PBEsol+SOC predicts that CaFeTeO6 (P312) has a calculated widest gap near the Fermi level of 0.379 eV and a calculated gap between filled and empty levels of 0.000 eV.

AM05 gives a Ti atom occupying an Ag lattice site (Ti$_\text{Ag}$) in L12 Pt$_3$Ag (1 in 8) (remark: doubtful: it includes the strain energy of another functional's geometry) a substitution energy of -3.95 eV.

PBEsol predicts that the (100) CaCoMnGe$_2$ surface (I$\bar{4}$m2, no. 119) (7.9 Å film) has a work function of 3.86 eV.

optPBE-vdW predicts that a neutral vacant Co site (Va$_\text{Co}$) in Mg$_2$Rh$_5$CoB$_2$ (P4/mbm, no. 127) (40-atom cell) has a density of states within about 0.4 eV of the Fermi level of 0.574 states/eV per atom, a spin polarisation near the Fermi level of -27.94 %, a net spin moment of the cell of 8.284 μB and a largest spin moment on one atom of 2.042 μB.